{"compound": "AlMn2B2 MAB phase", "space_group": "Cmmm", "method": "MVS", "net magnetic moment [μB/atom]": 0.89}
{"compound": "HfIrCoAl", "space_group": "F-43m", "system": "(110) surface, 4.3 Å film", "method": "vdW-DF-cx", "net magnetic moment [μB/atom]": 0.00}
{"compound": "(110) AgCoY2 surface", "space_group": "P4/mmm", "system": "9.5 Å film", "method": "r2SCAN", "net magnetic moment [μB/atom]": 0.10}
{"compound": "AlCrGaInO6", "space_group": "R3", "method": "PBEsol", "net magnetic moment [μB/atom]": 0.30}
{"compound": "CuNi2Co2", "system": "(10-10)-oriented film, about 8 Å thick (on the ordered crystal's own axes), with Ir for the outermost Ni", "method": "r2SCAN", "net magnetic moment [μB/atom]": 1.01}
{"compound": "CoSeBr", "space_group": "Pmmn", "method": "rVV10", "net magnetic moment [μB/atom]": 0.03}
{"compound": "Ir5Fe", "space_group": "Cm", "method": "PBEsol", "net magnetic moment [μB/atom]": 0.42}
{"compound": "KH2MnPO5", "space_group": "Pmn21", "system": "(100) surface, 5.7 Å film", "method": "r2SCAN", "remark": "not the ground state", "net magnetic moment [μB/atom]": 0.50}
{"compound": "(100) CrCuBaAs2 surface", "space_group": "I-4m2", "system": "4.1 Å film", "method": "HSE06", "net magnetic moment [μB/atom]": 0.60}
{"compound": "(100) CrCuSr2O3S surface", "space_group": "P4/nmm", "system": "9.7 Å film", "method": "EV93", "net magnetic moment [μB/atom]": 0.38}
{"compound": "Co2Ni2GeSi3", "space_group": "Fmm2", "system": "(110) surface, 11.0 Å film", "method": "r2SCAN", "net magnetic moment [μB/atom]": 0.14}
{"compound": "Sc2CoGa", "space_group": "Fm-3m", "system": "(110) surface, 4.5 Å film", "method": "r2SCAN", "remark": "not the ground state", "net magnetic moment [μB/atom]": 0.00}
{"compound": "(110) GaCu2Mn surface", "space_group": "Fm-3m", "system": "4.1 Å film", "method": "BEEF-vdW", "net magnetic moment [μB/atom]": 1.05}
{"compound": "(001) SnMnCs2Te4 surface", "space_group": "Fddd", "system": "6.3 Å film", "method": "HSE06", "net magnetic moment [μB/atom]": 0.62}
{"compound": "(010) NbFeSr2O6 surface", "space_group": "P21/c", "system": "11.1 Å film", "method": "HISS", "remark": "not the ground state", "net magnetic moment [μB/atom]": 0.50}
{"compound": "(110) CoIr4 surface", "space_group": "I4/m", "system": "8.4 Å film", "method": "r2SCAN", "net magnetic moment [μB/atom]": 0.49}
{"compound": "(110) Al5CoIr4 surface", "space_group": "P4/mmm", "system": "6.3 Å film", "method": "PBEsol", "net magnetic moment [μB/atom]": 0.00}
{"compound": "(010) NiCo surface", "space_group": "Pnma", "system": "7.9 Å film", "method": "HSE03", "net magnetic moment [μB/atom]": 1.41}
{"compound": "(111) MnCs2Br6 surface", "space_group": "Fm-3m", "system": "12.2 Å film", "method": "HISS", "net magnetic moment [μB/atom]": 0.33}
{"compound": "(11-20) Al3CuCo surface", "space_group": "R3m", "system": "8.2 Å film", "method": "r2SCAN", "net magnetic moment [μB/atom]": 0.32}
{"compound": "(001) Ga6Mn5 surface", "space_group": "Immm", "system": "11.8 Å film", "method": "r2SCAN+rVV10", "net magnetic moment [μB/atom]": 1.58}
{"compound": "(11-20) TlTbSe2 surface", "space_group": "R-3m", "system": "6.2 Å film", "method": "PBEsol", "net magnetic moment [μB/atom]": 1.50}
{"compound": "SnVHf2Se8", "space_group": "P2/m", "system": "2D form, 2 layers", "method": "r2SCAN+D3(BJ)", "remark": "not the ground state; doubtful", "net magnetic moment [μB/atom]": 0.08}
{"compound": "(11-20) ZrCrCN surface", "space_group": "R3m", "system": "7.9 Å film", "method": "PBEsol", "remark": "not the ground state; doubtful: the cells may be in different spin or electronic states, so their differences needn't come from the stated change", "net magnetic moment [μB/atom]": 0.01}
{"compound": "(100) Ag3MnS4 surface", "space_group": "I-42m", "system": "5.6 Å film", "method": "HSE06", "net magnetic moment [μB/atom]": 0.25}
{"compound": "(11-20) CrCsSe2 surface", "space_group": "R-3m", "system": "9.6 Å film", "method": "PBEsol", "net magnetic moment [μB/atom]": 0.75}
{"compound": "(110) PuK2Cl6 surface", "space_group": "C2/m", "system": "11.7 Å film", "method": "HSE06", "net magnetic moment [μB/atom]": 0.44}
{"compound": "TaTiO4", "space_group": "P2/c", "method": "OFR2", "net magnetic moment [μB/atom]": 0.17}
{"compound": "(11-20) Ni4PdCo surface", "space_group": "P3m1", "system": "6.3 Å film", "method": "AM05", "net magnetic moment [μB/atom]": 0.81}
{"compound": "SnRuMnTi", "space_group": "F-43m", "method": "PBEsol", "net magnetic moment [μB/atom]": 0.23}
{"compound": "HNiOCl", "space_group": "P63mc", "system": "(11-20) surface, 8.3 Å film", "method": "HSE06", "net magnetic moment [μB/atom]": 0.50}
{"compound": "(110) AlPtCoIr surface", "space_group": "P4mm", "system": "3.9 Å film", "method": "HSE06", "net magnetic moment [μB/atom]": 0.80}